DFT results

With r2SCAN+rVV10, we obtain for a freestanding (011)-oriented HfO2 thin film 8 cation layers thick, cut from the ferroelectric orthorhombic Pca2_1 phase (polar direction c, surface excess of 1 O per 37 Å² on each side, as peroxo species) (remark: not checked against measurements; it may have no barrier to the lower form; only metastable) an average bond length d_avg in cation layer 7 counted from the face on the positive side of the polarization of 2.128 Å and an average bond length d_avg in cation layer 8 counted from the face on the positive side of the polarization of 2.087 Å.